Within DFT (PBEsol), the (100) facet of In₃As₂Sb [Imm2] (8.9 Å slab) is found to have an ionization potential of 4.78 eV. Within DFT (PBE), Cu₃Ni₅ [I4/mmm] is found to have a bulk modulus of 172 GPa. ordered BeSe₀.₅S₀.₅ [P4̄m2] was studied in DFT (PBE), where its density equals 3.374 g/cm³, its mean distance to the nearest neighbour equals 2.157 Å, its mean distance from Se to its 4 nearest neighbours equals 2.218 Å and its mean distance from S to its 4 nearest neighbours equals 2.137 Å. The (100) facet of ZrGa₃ [I4/mmm] (3.9 Å slab) was studied in DFT (PBE), where its work function equals 3.96 eV.